Calculated properties

Compound  Space group  Case  Theory  d_min(Zn–As), q = 0 [Å]  off-center distance of the Zn dopant, charge state 0 [Å]  d_min(Zn–As), q = -1 [Å]  off-center distance of the Zn dopant, charge state -1 [Å]
ordered In0.25Al0.75As  P-43m, #215  zinc dopant on an aluminum site (Zn(Al)), an ordered alloy  HSE06  2.44  0.12  2.47  0.00